First-principles data

| Formula | Space group | Theory | Remark | Bulk modulus B [GPa] |
|---|---|---|---|---|
| Y3Fe2Mg | P4/mmm | GGA-PBEsol | - | 54 |
| Na2Li4PSb | Pmm2, no. 25 | HISS+SOC | - | 25 |
| SrAlSn3 | I4mm, no. 107 | PET-OMAD-S (machine-learned potential) | doubtful: this method may have relaxed the cell to another structure than the given one | 45 |
| In3GaN2As2 | Amm2, no. 38 | PET-OMAD-S (machine-learned potential) | - | 84 |
| Ti4WRu3 | P4/mmm, no. 123 | SevenNet-l3i5 (machine-learned potential) | - | 221 |
| LaGaF6 | Fm-3m, no. 225 | GGA-PBEsol | - | 84 |
| TlSnI3 (thallium tin triiodide) | R-3, no. 148 | r²SCAN+rVV10 | - | 16 |
| LiSb3O4Br2 | Amm2, no. 38 | SevenNet-l3i5+D3(BJ) (machine-learned potential) | - | 55 |
| RbK2OCl | P4/mbm | GGA-PBEsol | - | 21 |
| ZnTiN2 (zinc titanium nitride) | P3m1, no. 156 | GGA-PBEsol | - | 215 |
| ReFe2In | Fm-3m, no. 225 | GGA-PBEsol | - | 208 |
| Sc2InYN4 | P2/m, no. 10 | PET-OMat-S (machine-learned potential) | - | 173 |